Simulation summary

We ran PBE on the NaCl-type SnAs (001) surface (slab thickness = 17.2 Å) and found that its electron work function is 4.29 eV.
We ran PBE on the orthorhombic HfTi$_2$CN$_2$ (010) surface [Imm2, orthorhombic] (slab thickness = 6.5 Å) (remark: doubtful: it includes the strain energy of another functional's geometry) and found that its surface formation energy is 1.46 J/m².
We ran PBE on a cobalt-on-copper substitution in rhombohedral GaCuTe$_2$ [R$\bar{3}$m, rhombohedral] (substitution level 1/7) and found that its N(E) within ~0.4 eV of E$_F$ is 0.521 states/eV per atom.
We ran LDA on a two-dimensional (2D) nanosheet of monoclinic Pt$_4$S$_3$Se$_4$Te [Pm, monoclinic] (1L) and found that its calculated energy gap is 0.23 eV.
We ran WC on the zinc-blende Si$_{0.5}$Ge$_{0.5}$ (110) surface [F$\bar{4}$3m, cubic] (H-capped slab of thickness 6.0 Å) and found that its EA is 3.26 eV.
We ran r2SCAN on AlIn2GaAs3P [Cm] and found that its average distance d$_{avg}$ from As to the 4 nearest atoms is 2.543 angstrom and its average distance d$_{avg}$ from P to the 4 nearest atoms is 2.485 angstrom.
We ran LDA on the rhombohedral HfSiC$_2$ (11$\bar{2}$0) surface [R3m, rhombohedral] (slab thickness = 9.9 Å) and found that its ionization energy is 4.02 eV.
We ran PET-OMat-S (machine-learned potential) on the (100) surface of Mg2SnSiN4 [I-4] (11.8 Å film) and found that its surface formation energy is 2.65 J/m².